Calculated properties

Calculations on a free-standing 2D crystal of HfNbSe4 with SCAN yield a work function of 5.06 eV.